DFT results

[rev-vdW-DF2] Mn(CO)5I crystal, molecular crystal, space group Cmcm, 2 formula units per primitive cell: ρ_calc = 2.498 g/cm³, smallest of the lattice parameters a, b and c = 7.483 Å, intermediate lattice parameter = 10.603 Å, maximum cell length = 10.789 Å, lowest optical phonon frequency at q = 0 = 15 cm-1
[r2SCAN with HSE06 band edges] zinc-blende boron nitride, H interstitial (remark: not checked against measurements): upper limit of the stable charge-state range = 1 e, lowest value of q among the stable charge states = -1 e
[ωB97M-V/SMD//B3LYP-D4] aqueous cleavage of the Si-N bond of Si(NH2)3-NH2 (a cluster model of silicon nitride) by water (helped by NH4⁺), 3 further explicit waters, etchant at 1 mol/L, associative path (remark: this method missed its lab check; ωB97M-V's Si-N barriers are far below those from measured etch rates): overall free-energy barrier ΔG‡ (25 °C, largest climb from the reactants or any earlier minimum) = 41.3 kJ mol⁻¹, lg(k/s⁻¹) per bond from Eyring theory at 25 °C and c(etchant) = 1 mol/L = 5.6, log_10 of the second-order transition-state theory rate constant per bond in M⁻¹ s⁻¹ (25 °C, dilute limit) = 5.6
[harmonic transition-state theory on RPBE//rev-vdW-DF2] reaction Ir(acac)3* → Ir(CH3C(O)CHC(CH2)O)(acac)2* + H* on Al/Ir-terminated IrAl(110), acac: acetylacetonate: log10 of the reverse reaction rate per site in s⁻¹ at unit coverages and 300 °C = 13.1, log10 of the reactive sticking coefficient at 300 °C = -23.7
[DFT (r2SCAN)] non-crystalline Ga-Zn oxide of metal composition Ga:Zn = 2:1, Ga atom (bonded to 4 O; to 5 O without the defect; 3.67 Å from the defect) at interstitial H (charge +1; as a hydroxyl; nearest metals Ga at 2.4 Å, Ga at 2.5 Å, Zn at 2.8 Å, Zn at 2.9 Å and Zn at 3.3 Å) (remark: not checked against measurements; a learned potential made the glass; includes a lasting rearrangement of the glass; without the cell's charged background, about 0.2 eV higher per unit of positive charge; with the core hole its sign may differ): Ga 1s binding energy shift without final-state effects, relative to the Ga average in the defect-free film = -0.09 eV, Ga 1s binding energy shift in the initial-state approximation, relative to the same atom without the defect = 0.34 eV
[HSE06 on r2SCAN geometries] cubic magnesia in Fm-3m, magnesium recoil atom, bonded to 6 O, 184-atom cell at 0 K, kicked about 3° off [100], 3° from pointing at a bonded neighbour, on a line that passes 0.1 Å from the O atom 2.1 Å ahead, one trajectory after a recoil of 117 eV (remark: not checked against measurements): excess potential energy ΔE_pot over the pristine lattice at the trajectory's highest-energy snapshot = 69.13 eV
[r2SCAN+rVV10] amorphous SiO2 with 4.1 OH per nm², reaction [C4H10O3P]* + Mo(cht)(CO)3 → [C4H10O3P]Mo(cht)(CO)2* + CO (Mo(cht)(CO)3 = tricarbonyl(cycloheptatriene)molybdenum) at a full inhibitor layer of butylphosphonic acid (bound by BuPO3H2 + OH* → PC4H10O3* + H2O; 3.4 per nm²), 1.45 nm² cell (remark: not checked against measurements; one patch of a glass that a learned potential made; the separated products may be too high; the slab has a lower form): overall reaction energy, separated reactants to separated products = 1.33 eV
[optB88-vdW//rev-vdW-DF2] reaction Ni(CH3CH(CH2)CH3)Cl* + H* → NiCl* + CH3CH(CH3)CH3* on Al/Ni-terminated NiAl(110) (remark: the same calculation in rev-vdW-DF2 missed its lab check): activation energy E_a (reference: reactants adsorbed separately) = 0.39 eV
[harmonic transition-state theory on RPBE//rev-vdW-DF2] RuH2(PF3)4_ads → RuH(PF3)4_ads + H_ads step on the Ru/Si-terminated surface of CsCl-type RuSi(110): log10 of the reverse reaction rate per site in s⁻¹ at unit coverages and 300 °C = 9.4, log10 of the reactive sticking coefficient at 300 °C = -17.8
[B2GP-PLYP-D3(BJ)//ωB97X-D3(BJ)] loss of O⁻ from MnO(OH) on gas-phase electron attachment to leave neutral Mn(OH) (remark: not checked against measurements): minimum energy thermochemically required for the reaction at 0 K = 2.51 eV
[a mean-field microkinetic model on rev-vdW-DF2 (worse than guessing on published processes)] thermal ALD of Ru on Ru(0001) from Ru(C6H6)(tmm), then CH3CH2I, then H2, doses: 10 Pa for 2 s then 100 Pa for 10 s then 100 Pa for 10 s, with 5 s purges, tmm: trimethylenemethane (remark: this model missed its lab check; the model has no sink for the precursor's carbon, so any that stays limits growth; no growth of Ru, with solid C favoured; that may be false, as this functional puts deposition too far uphill; not yet steady): net Ru loading per cycle at T = 100 °C = 0.0095 atoms/nm²
[r2SCAN+rVV10] unsupported (-111) nanosheet comprising 6 cationic layers of m-HfO2 (P21/c), bare, doped with 2 N for O and 1 O vacancy per 44 Å² cell, dopants in the second cation layer (remark: not checked against measurements): mean number of cations bound to N = 4, mean N bond distance = 2.120 Å, average Bader effective charge of N = -1.67 e, shortest distance from O vacancy to N = 2.22 Å, minimum distance between nitrogen atoms = 3.69 Å, avg. bond-vector change (far from dopants) = 0.00 Å